Simulation summary

CuCrGeO4 [P6222]
functional: PBE+U
highest spin moment of any atom: 3.340 μB

Na2O19V9 [No. 12]
functional: PBE+U
highest spin moment of any atom: 1.130 μB

BiMn2O6Sc [No. 146]
functional: LDA+U
highest spin moment of any atom: 4.347 μB

IMnSbSe2 [No. 12], AFM, alternating (001) planes
functional: GGA-PBEsol
highest spin moment of any atom: 4.168 μB
E − EFM (FM-initialized reference): -54.71 meV per Mn atom